Computed values

ordered ScTa0.5Nb0.5Pd6 [I4/mmm] / SCAN / density of states within about 0.4 eV of the Fermi energy 0.414 states/eV per atom
CsSiP2O7F [P21], Ge substituting for P (site 2 of 2), 1 in 8 / r2SCAN+D3(BJ) / net spin magnetic moment per cell 1 Bohr magnetons / maximum spin magnetic moment on a single atom 0.636 Bohr magnetons
La4O [Pm-3m] / r2SCAN+rVV10 / density of states within about 0.4 eV of the Fermi energy 1.087 states/eV per atom
ScGa3Al2N6 [P-4m2] / HSE / theoretical widest DOS gap near the Fermi level EF 3.646 eV / theoretical ε(lowest unoccupied) − ε(highest occupied) 3.646 eV
S2Zr, Zr-site vanadium in a sheet, dopant: V, 6.25% / HSE (remark: doubtful) / valence band maximum below the vacuum level 7.0 eV
Mg2TiIr5B2 [P4/mbm], Cu substituting for Ir (4-fold site), 1 in 20 / r2SCAN+SOC (remark: doubtful: it includes the strain energy of another functional's geometry) / substitution energy 1.2 eV
ordered Rb0.5K1.5NaAs [P3m1], (11-20) slab, 13.3 Å thick / HSE / valence band maximum below the vacuum level 2.9 eV
Ag2GeTe3 [Cmc21] / GGA-PBEsol / formation energy 0.0 eV atom⁻¹
Ta2WSi2 [P4/mbm], (101) surface, 12.4 Å film / GGA-PBEsol / density of states within about 0.2 eV of the Fermi energy 0.576 states/eV per atom
ordered chalcopyrite P2SnZn, P-site S, sublattice concentration 1/16 / r²SCAN / cell parameter a 5.666 angstrom / lattice parameter c 11.35 angstrom / mean dopant–neighbour distance over the 4 closest atoms 2.524 angstrom / volume change per atom 0.747 %
Al3Co [P-1] / BLYP / density of states within about 0.4 eV of the Fermi energy 0.273 states/eV per atom
GaPdSc [Pnma], (0 0 1) slab, 3.7 Å thick / HSE (remark: doubtful) / E_vac − EF 4.2 eV
Au2Nb9Pd25 [Cm], two solute atoms near each other / HSE (remark: doubtful: it includes the strain energy of another functional's geometry) / E_int of the pair (< 0 for attraction) 0.096 eV
CsNbP2O8 [C2/m], N substituting for O (site 1 of 3), 1 in 24 / DSH / theoretical ε(lowest unoccupied) − ε(highest occupied) 4.293 eV / net spin magnetic moment per cell 1 Bohr magnetons / maximum spin magnetic moment on a single atom 0.574 Bohr magnetons
LaCuS2 [Pnma] / GGA-PBEsol / formation energy -1.4 eV atom⁻¹
LaAuAgGe2 [I-4m2] / PET-MAD-S 1.6 (machine-learned potential) / average volume per atom 21 Å³ per atom
AgInP2Se6 [P-31c] / rVV10 (remark: doubtful: the gap is so narrow that the bands may be inverted) / me* 0.15 mₑ
Ag2S4SnZn [I-42m], Ag-site Pd, sublattice concentration 1/8 / DD-RSH-CAM / theoretical widest DOS gap near the Fermi level EF 0.573 eV / theoretical ε(lowest unoccupied) − ε(highest occupied) 0.000 eV / net spin magnetic moment per cell 1 Bohr magnetons / maximum spin magnetic moment on a single atom 0.541 Bohr magnetons
Mn5Ir [P-62m], (10-10) surface, 15.1 Å film / HSE / E_vac − EF 4.5 eV
ordered Zr2Se0.75S0.25 [Imm2] / r²SCAN / average distance from Se to its 6 nearest neighbors 2.759 angstrom
wurtzite-stannite Cu2HgS4Si, Cu-site Te, sublattice concentration 1/8 / GGA-PBEsol / substitution energy 2.4 eV
Al3NiPt2 [R3m] / r²SCAN / cell parameter a 4.046 angstrom / lattice parameter c 20.89 angstrom
A15 GeMo3 / r²SCAN / ρ_calc 9.937 g cm⁻³ / mean nearest-neighbour distance 2.542 angstrom / cell parameter a 4.939 angstrom / average distance from Mo to its 14 nearest neighbors 2.870 angstrom [observed: density = 9.7 g/cm³ (cubic), a = 4.933 Å (A15)]
CdTe7Zn6 [R3m] / PET-MAD-S 1.6+D3(BJ) (machine-learned potential) / Hill shear modulus 22.00 GPa / polycrystalline Young's modulus (Hill) 57.24 GPa / elastic stiffness coefficient c11 81.96 GPa / elastic stiffness coefficient c12 32.46 GPa / elastic stiffness coefficient c13 28.01 GPa / elastic stiffness coefficient c33 90.78 GPa
Al5Ga2Sb7 [R3m], Al-site Pb (site 3 of 5), dopant: Pb, 6.67% / r2SCAN+rVV10 (remark: doubtful) / net spin magnetic moment per cell 0.250 Bohr magnetons / maximum spin magnetic moment on a single atom 0.025 Bohr magnetons
ordered Hf0.25Zr0.75Se2 [P1] / GGA-PBEsol / me* 0.83 mₑ
Ti3Nb2Al2C3 [R-3m], neutral Nb vacancy, 40-atom cell / WC / density of states within about 0.4 eV of the Fermi energy 0.418 states/eV per atom
Co3Fe2, slab model of the (0001) surface, thickness ≈ 10 Å, indexed as {111} in the underlying cubic cell, Ni substituted for the outermost Fe / PBEsol+DMFT / largest screened d-shell local moment in the paramagnetic phase 0.821 Bohr magnetons / maximum equal-time d-shell moment 1.622 Bohr magnetons / ratio of the quasiparticle effective mass to the band mass 2.358
ordered CdGeP0.5As0.5Bi [C2] / GGA-PBEsol / density of states within about 0.4 eV of the Fermi energy 0.144 states/eV per atom / mixing energy relative to Cd2Ge2PAs3 and Cd2Ge2PBi3 in the C2 structure 34.17 meV/atom
Ti5V7 [P-3m1], (10-10) surface, 12.9 Å film / GGA-PBEsol / γ_surf 2.1 J m-2
C2Hf4N3Zr [C2/m], (1 0 0) slab, 14.0 Å thick / HSE12 / theoretical energy band gap 0.0 eV
Al3CuSi2Y3 [P-62m], (10-10) slab, 17.8 Å thick / HSE / E_vac − EF 2.9 eV